Calculated properties

Aurivillius-phase strontium bismuth tantalum oxide (space group Cmc21, no. 36), point defect B_{Sr}
functional: HSE06 + a hydrogenic model with r²SCAN's band mass
remark: the host's gap is unsure; this method missed its lab check
(+/0) thermodynamic transition level above the valence band edge: 3.76 eV
(+/0) thermodynamic transition level below the conduction band edge: 0.00 eV

an O vacancy near the interface of amorphous La2O3 on amorphous SiO2, 4.6 Å into the amorphous SiO2 from interface 2, at a site bonded to 2 Si
functional: HSE06
remark: one site in one model; a metastable level; includes a wider rearrangement of the stack; not converged with the cell's size; this method missed its lab check; includes rebonding
vertical CTL (+1 → 0) referenced to the VBM of a-La2O3: 4.68 eV
reorganization energy in the final charge state, q = +1 → 0: 4.55 eV
configuration coordinate displacement ΔQ for the +1/0 transition: 26.3 amu^½ Å

initially clean α-Al2O3(1-102) surface after adsorption of 8.2 HBr molecules per nm², 1.22 nm² slab cell
functional: r²SCAN+rVV10
remark: a rebuilt layer, which a real surface needn't reach
mean atoms-in-molecules (AIM) charge by Bader partitioning for added H with O coordination number 1: 0.62 e
average H–O bond length of added H bonded to 1 O: 0.985 angstrom

elementary step HCOOH(ad) → HCOO(ad) + H(ad) on acac-modified Mo(110) (ligand density 2.3 nm⁻²), 1.75 nm² cell, acac: acetylacetonate
functional: harmonic transition-state theory on rev-vdW-DF2
remark: this method missed its lab check on clean surfaces' barriers; the layer has a lower arrangement that the search missed; any barrier to entering the layer is left out
decadic logarithm of the reactive sticking coefficient at 300 °C in the absence of blocking by the layer: 0.0

H_i near Al2O3/In-terminated InP(001), 1.5 Å into the InP from interface 2, the lower cation-terminated (001) face of InP against Al2O3, bonded to 1 P at charge +1, bonded to 2 In at charge -1
functional: r2SCAN
remark: one site in one model; one charge is only metastable; the same calculation in HSE06 missed its lab check
Et − Ev (+1/0), InP: 1.44 eV
Et − Ev (+1/-1), InP: 1.34 eV
Et − Ev (0/-1), InP: 1.24 eV

ferroelectric o-phase (Pca21) Hf0.5Zr0.5O2 (001) layer between two grounded Ti-terminated TiN (111) contacts, 8 cation planes thick, ordered alloy, rock-salt TiN strained to fit the film, abrupt single-domain model, polarization counted from cubic fluorite, with Nb in place of all the outermost cations and 1/2 O added for each outermost cation at its top interface, at the bottom electrode
functional: spin-polarized r²SCAN+rVV10 on geometries relaxed without spin
remark: the same calculation in r2SCAN+rVV10 missed its lab check; includes any change in the interface's bonding
change in electron Schottky barrier height on polarization reversal (P away from minus toward the electrode): 0.61 eV

AlHI2* → AlHI* + I* on Al/Cu-terminated η2-CuAl(001) (axes b < c < a)
functional: optB88-vdW//rev-vdW-DF2
remark: the same calculation in rev-vdW-DF2 missed its lab check
forward activation barrier from the adsorbed reactant: 0.09 eV
ETS − E(gas-phase reactant): -2.27 eV

amorphous oxide with a metal composition of In:Ga:Zn = 4:2:3, O atom (bonded to 1 Ga and 2 Zn; 3.63 Å from the defect) at an O vacancy with one H 2.8 Å away (charge -1; as H on metal; the missing O was bonded to 3 In; the metals nearest to the vacant site are In at 1.9 Å, In at 2.0 Å, In at 2.5 Å, In at 3.1 Å and In at 3.2 Å)
functional: LAK on r²SCAN geometries
remark: such values missed their lab check; a learned potential made the glass; metals trap two of the electrons, and in HSE06 such forms are almost never as stable as charge +1
¹⁷O NMR quadrupolar coupling parameter C_Q: 4.54 MHz

bare (110)-oriented GaSb substrate, etch step *Ga + *SbH2 + HCl(g) → *Ga-Cl + SbH3(g) (HCl turning SbH2 into SbH3; once the site has reacted with 2 HCl), A_cell = 1.58 nm²
functional: r²SCAN+rVV10
post-reaction outward dipole of the simulation cell minus that of the pre-reaction surface (any gas-phase product excluded): -0.21 e Å

α-quartz SiO2(10-10) with 7.6 × 10¹⁴ vicinal silanols cm⁻², etch step (*O)2SiF2 + HF(g) + H2O(g) → (*O)SiF3 + *OH + H2O(g) (HF breaking the Si-O back bond, with H2O as the proton's relay; once the site has reacted with 1 HF), A_cell = 1.31 nm²
functional: HSE06-D3(BJ)//r²SCAN+rVV10
remark: r2SCAN+rVV10 missed its lab check on barriers; a lower path may exist
intrinsic activation barrier (referenced to the adsorbed reactants): 1.30 eV
transition-state energy relative to the separated reactants: 0.06 eV
reverse activation barrier with respect to the adsorbed final state: 0.27 eV

fluorinated monoclinic HfO2(-111), with 18.3 F per nm², surface Hf atom (bonded to 5 F and 2 O, and to O of the adsorbate; 1.2 Å below the adsorbate-free surface's top heavy atom) beside adsorbed atomic O, coverage 0.76 per nm²
functional: HSE06 ΔSCF on r²SCAN+rVV10 geometries
remark: its lab check passed, but had no case like this; the surface is metastable, as it has a lower form; a bond of the surface opens; less sure for a transition metal in a compound
Hf 4f7/2 binding energy shift relative to the substrate peak: 1.60 eV

amorphous In-Ga mixed oxide with a molar In-to-Ga ratio of 2:1, O atom (neighbours Ga at 1.83 Å (which has 4 O), In at 2.12 Å (6 O), In at 2.18 Å (6 O)), quenched sample no. 1, free of defects, convolved with a 1 eV broadening function, energies calibrated on the observed peak of ZnO
functional: LAK with a full core hole on r²SCAN geometries
remark: such values missed their lab check; a learned potential made the glass
onset energy of the oxygen K-edge NEXAFS spectrum at the 0.25 Mb level: 531.86 eV
O K-edge absorption centroid position in the 528–548 eV window: 538.28 eV
X-ray absorption peak energy Ep (O K edge, 1st of 2 peaks): 533.2 eV
O K-edge absorption peak energy (2nd of 2 peaks): 536.6 eV

β-Si3N4(0001) with respective NH2 and NH surface densities of 6.0 and 6.0 nm⁻², reaction N-Ta(NH2)(NMe2)3* + NH3 → N-Ta(NH2)2(NMe2)2* + HNMe2 (co-reactant's ligand exchange; following N-H* + Ta(NMe2)5 → N-Ta(NMe2)4* + HNMe2 and then N-Ta(NMe2)4* + NH3 → N-Ta(NH2)(NMe2)3* + HNMe2; the grafted Ta is bonded to one NH of the surface), A_cell = 1.50 nm²
functional: r²SCAN+rVV10
remark: charges from the smooth valence density
Bader charge on the reacting Ta atom in the transition state: 2.67 e
Bader charge on the reacting H atom in the transition state: 0.50 e

a single Au adatom on monolayer WS2 under 3% of biaxial tension
functional: HSE06+D3(BJ)//r²SCAN+rVV10
remark: the same calculation in r2SCAN+rVV10 missed its lab check on metal adatoms
adatom binding energy relative to the free atom (negative = bound): -0.882 eV

the reaction CH3C(CH2)CH3* → CH3C(CH)CH3* + H* on Al-terminated D023-ZrAl3(110)
functional: RPBE//rev-vdW-DF2
remark: not checked against measurements
reaction energy at infinite separation of the adsorbed species: 0.00 eV

Cu substituting for Co at the coincidence interface of B20 CoSi(001) with Ta-terminated WC-type TaN(0001), 1.54 nm² of interface per solute atom, surface cell ratio 8:21, relative rotation 0°, residual TaN strain -0.5% / -1.5%
functional: RPBE
remark: the same calculation in r2SCAN missed its lab check; an idealized interface, with no sites tried inside the TaN; the interface was relaxed in a higher electronic state; the host has moments that may be an artifact; the conductor would break within itself first
free-surface minus interface segregation energy per solute atom (Rice-Wang, negative = embrittling), with the solute on the TaN fracture surface: 0.39 eV